Computed values

PBEsol on HSE06 geometries run on diamond-cubic germanium (space group Fd-3m, cubic), nitrogen substitutional neighboring oxygen at an interstitial site, at the measured lattice, charge 0, spin 1/2, about C1 symmetry, nucleus: Ge with 4 Ge at 2.45 Å, 4.03 Å from the atom with the most spin, the lower in isotropic coupling's size of 2 such finished: spin-up minus spin-down electron count in the atom's Voronoi cell = 0.034 electrons
PBEsol on HSE06 geometries run on HfZrO4 (space group Pc), F on O's site next to Ti on Hf's site, polar orthorhombic phase, Hf and Zr in alternate (001) planes, charge 0, spin 1/2, on the O site with 2 Hf and 1 Zr at a mean 2.11 Å, about C1 symmetry, nucleus: Hf with 7 O at 2.02 to 2.29 Å, 3.72 Å from the atom with the most spin finished: spin-up minus spin-down electron count in the atom's Voronoi cell = 0.004 electrons
r2SCAN on HSE06 geometries run on α-alumina, calcium-on-aluminum substitution neighboring an yttrium-on-aluminum substitution, charge 0, spin 1/2, about C1 symmetry, nucleus: O with 2 Al at 1.84 to 1.91 Å, 1 Y at 2.10 Å and 1 Ca at 2.23 Å, 2.26 Å from the atom with the most spin finished: spin-up minus spin-down electron count in the atom's Voronoi cell = 0.270 electrons
HSE06 hybrid DFT run on diamond cubic Si (space group Fd-3m), Au on Si's site next to Te on Si's site, charge 0, spin 1/2, about Cs symmetry, nucleus: Si with 4 Si at 2.32 to 2.36 Å, 3.84 Å from the atom with the most spin, mean of 2 alike finished: spin-up minus spin-down electron count in the atom's Voronoi cell = 0.018 electrons, Ns↑ − Ns↓ in the atom's PAW sphere = 0.002 electrons, p-projected spin magnetization within the atom's PAW sphere = 0.008 electrons
DD-PBE0 on HSE06 geometries run on 4H-silicon carbide, mercury-on-silicon substitution, 4H polytype, charge +1, spin 3/2, on the hexagonal site of Si, about C3v symmetry, nucleus: Si with 4 C at 1.86 to 1.88 Å, 1.86 Å from the atom with the most spin, mean of 3 alike, the higher in isotropic coupling's size of 2 such finished: spin-up minus spin-down electron count in the atom's Voronoi cell = 0.010 electrons
DD-PBE0 on HSE06 geometries run on monoclinic zirconia (space group P21/c, monoclinic), lanthanum-on-zirconium substitution neighboring a silicon-on-zirconium substitution, charge 0, spin 1/2, about C1 symmetry, nucleus: La with 8 O at 2.22 to 2.94 Å, part of the defect, 4.59 Å from the atom with the most spin (remark: a lower, rearranged state exists) finished: spin-up minus spin-down electron count in the atom's Voronoi cell = 0.008 electrons
HSE06 hybrid DFT run on zinc-blende InP (space group F-43m), vacancy of In next to interstitial H, charge -1, spin 1/2, about Cs symmetry, nucleus: P with 3 In at 2.56 Å, with the most spin finished: spin-up minus spin-down electron count in the atom's Voronoi cell = 0.745 electrons, Ns↑ − Ns↓ in the atom's PAW sphere = 0.020 electrons, p-projected spin magnetization within the atom's PAW sphere = 0.372 electrons, d contribution to the site's PAW-sphere spin magnetisation = -0.001 electrons
DD-PBE0 on HSE06 geometries run on wurtzite zinc oxide (space group P63mc, hexagonal), copper-on-zinc substitution neighboring a lithium-on-zinc substitution, charge -1, spin 1/2, about Cs symmetry, nucleus: Cu with 4 O at 1.86 to 2.02 Å, part of the defect and with the most spin finished: spin-up minus spin-down electron count in the atom's Voronoi cell = 0.783 electrons